DFT results

| formula | system | theory | remark | result |
|---|---|---|---|---|
| In-Ga-Zn oxide (amorphous, 5:1:6 metal atomic ratio) | O atom (neighbours Zn at 2.05 Å (which has 4 O), In at 2.15 Å (6 O), In at 2.20 Å (5 O), In at 2.31 Å (5 O); 3.27 Å from the defect) at an O vacancy holding one H (charge 0; as H on metal; the missing O was bonded to 1 In, 1 Ga and 2 Zn; nearest metals Ga at 1.6 Å, In at 2.0 Å, Zn at 2.6 Å, Zn at 2.7 Å and Zn at 2.7 Å) | HSE06 on r2SCAN geometries | a learned potential made the glass; it may ionize in a larger cell; this form is never the stable one in HSE06 | local s spin magnetization inside the PAW sphere 0.007 electrons; p-orbital spin population in the atom's PAW sphere 0.051 electrons |
| amorphous InGaZnO4 of low density (4.75 g/cm³) | O atom (neighbours Ga at 1.84 Å (which has 4 O), Ga at 1.86 Å (3 O), Zn at 1.91 Å (4 O); 2.99 Å from the defect) at an O vacancy with one H 3.6 Å away (charge 0; as H on metal; the missing O was bonded to 1 In, 2 Ga and 1 Zn; the metals nearest to the vacant site are Ga at 1.8 Å, Zn at 2.7 Å, Ga at 3.0 Å, Ga at 3.4 Å and Ga at 3.7 Å) | r²SCAN | a learned potential made the glass; this form is never the stable one in HSE06 | local s spin magnetization inside the PAW sphere 0.010 electrons; p-orbital spin population in the atom's PAW sphere 0.063 electrons |
| In-Ga-Zn oxide (amorphous, 1:4:1 metal atomic ratio) | O atom (neighbours Ga at 1.84 Å (which has 4 O), Ga at 1.88 Å (3 O), Ga at 2.12 Å (5 O); 2.75 Å from the defect) at an O vacancy with one H 2.2 Å away (charge 0; as H on metal; the missing O was bonded to 3 Ga; the metals nearest to the vacant site are Ga at 1.6 Å, Ga at 1.7 Å, Ga at 2.4 Å, Ga at 3.7 Å and Ga at 3.7 Å) | HSE06 on r2SCAN geometries | a learned potential made the glass; this form is never the stable one in HSE06 | local s spin magnetization inside the PAW sphere 0.004 electrons; p-orbital spin population in the atom's PAW sphere 0.047 electrons |
| In-Ga-Zn oxide (amorphous, 1:2:1 metal atomic ratio) | In atom (neighbours O at 2.09, 2.10, 2.11, 2.20 and 2.26 Å; nearest metal In at 3.24 Å; 5.76 Å from the defect) at an O vacancy holding one H (charge 0; as H on metal; the missing O was bonded to 2 Ga and 1 Zn; nearest metals Ga at 1.7 Å, Ga at 1.9 Å, Zn at 2.6 Å, Ga at 3.0 Å and Ga at 3.2 Å) | HSE06 on r2SCAN geometries | a learned potential made the glass; it may ionize in a larger cell; this form is never the stable one in HSE06 | local s spin magnetization inside the PAW sphere 0.006 electrons; p-orbital spin population in the atom's PAW sphere 0.002 electrons; d-projected spin population within the atomic PAW sphere 0.001 electrons |